Computed values

Bi2Zr2S7 (space group R-3m), neutral missing S atom, at the S-rich extreme; r2SCAN+rVV10; energy of formation: 1.4 eV
BaSrFe2O6 (space group P4/mmm), neutral missing O atom, at the O-rich extreme; r²SCAN; energy of formation: 0.9 eV
strontium gallium tantalate (space group I4/m), neutral missing O atom, at the O-rich extreme; r²SCAN; energy of formation: 6.0 eV
Ac8(AsO3)7(AsO4) (space group P1), neutral O vacancy, O-rich; r²SCAN; energy of formation: 2.2 eV